Crystal & Space group & Case & Method & Remark & Result & observed \\
\hline
tetragonal GdSc$_{4}$ & I4/mmm, tetragonal & - & DFT (PBEsol) & not the ground state & lowest Γ-point phonon frequency excluding acoustic modes (imaginary reported as negative) 66.85 cm⁻¹ & - \\
tetragonal ordered Ga$_{0.5}$Al$_{0.5}$N & P4/mmm, tetragonal & at 3 GPa & PET-OMat-S (machine-learned potential) & - & lowest Γ-point phonon frequency excluding acoustic modes (imaginary reported as negative) 224.8 cm⁻¹ & - \\
orthorhombic Sc$_{3}$Se$_{2}$S & Immm, orthorhombic & -1% axial strain in the [001] direction & r2SCAN meta-GGA & - & lowest Γ-point phonon frequency excluding acoustic modes (imaginary reported as negative) 96.98 cm⁻¹ & - \\
rhombohedral Hf$_{2}$InC & R3m, rhombohedral & - & DFT (PBEsol) & - & lowest Γ-point phonon frequency excluding acoustic modes (imaginary reported as negative) 76.52 cm⁻¹ & - \\
orthorhombic Ba$_{4}$SeS$_{2}$Te & Pmmm, orthorhombic & - & DFT (PBEsol) & - & lowest Γ-point phonon frequency excluding acoustic modes (imaginary reported as negative) 41.14 cm⁻¹; average ε$_{∞}$ 5.481; long-wavelength refractive index n$_{∞}$ averaged over polarisation directions 2.341 & - \\
orthorhombic Ag$_{2}$HgPbSe$_{2}$Te$_{2}$ & Fmm2, orthorhombic & - & DFT (PBEsol) & metallic, and in good metals electrons carry most of the heat; the lattice part leaves out scattering by electrons, so may be too high & lowest Γ-point phonon frequency excluding acoustic modes (imaginary reported as negative) 24.88 cm⁻¹; lattice thermal conductivity at room temperature, averaged over x, y and z 0.867 W/mK; average κ$_{L}$ at room temperature (isotopically pure) 0.869 W/mK & - \\
trigonal Cd$_{2}$Zn$_{2}$S$_{3}$Te & P3m1, trigonal & - & MACE-MPA-0 (machine-learned potential) & - & lowest Γ-point phonon frequency excluding acoustic modes (imaginary reported as negative) 24.71 cm⁻¹ & - \\
orthorhombic SbF$_{3}$ & Ama2, orthorhombic & - & rVV10 & - & lowest Γ-point phonon frequency excluding acoustic modes (imaginary reported as negative) 65.47 cm⁻¹ & - \\
tetragonal Li$_{7}$O$_{2}$Cl$_{3}$ & I4/mmm, tetragonal & - & MACE-MPA-0 (machine-learned potential) & - & lowest Γ-point phonon frequency excluding acoustic modes (imaginary reported as negative) 64.01 cm⁻¹ & - \\
AlN & - & +1.12% shear deformation between [0001] and [11$\bar{2}$0] & r2SCAN meta-GGA & - & lowest Γ-point phonon frequency excluding acoustic modes (imaginary reported as negative) 249.5 cm⁻¹; average ε$_{∞}$ 4.201; long-wavelength refractive index n$_{∞}$ averaged over polarisation directions 2.050 & unstrained AlN (P63mc): electronic permittivity = 4.6; unstrained AlN (wurtzite, P63mc): refractive index = 2.15 (300 K, infrared) \\
hexagonal Y$_{2}$CN$_{2}$O$_{2}$ & P6$_{3}$/mmc, hexagonal & +0.75% axial strain in the [0001] direction & DFT (PBEsol) & - & lowest Γ-point phonon frequency excluding acoustic modes (imaginary reported as negative) 25.45 cm⁻¹; average ε$_{∞}$ 4.120; long-wavelength refractive index n$_{∞}$ averaged over polarisation directions 2.030; n$_{e}$ − n$_{o}$ 0.317 & - \\
Y4ZrCu & P4/mmm & - & DFT (PBEsol) & - & lowest Γ-point phonon frequency excluding acoustic modes (imaginary reported as negative) 53.21 cm⁻¹ & - \\